Computed values

| crystal | system | theory | scissile Ir–C bond distance [Å] | Mayer bond order of the reaction's scissile Ir–C bond | scissile Al–Cl bond distance [Å] | Mayer bond order of the reaction's scissile Al–Cl bond | iridium–chlorine distance for the bond that the reaction forms [Å] | Mayer bond index of the Ir-Cl bond that the reaction creates |
|---|---|---|---|---|---|---|---|---|
| intermediate of the gas-phase ligand exchange Ir(CH2CHCHCH2)Cp + AlCl3 → Ir(CH2CHCHCH2)Cl + AlCpCl2 | singlet, with both the old and the new bonds | ωB97X-D3(BJ) | 2.30 | 0.85 | 2.21 | 0.84 | 2.42 | 0.39 |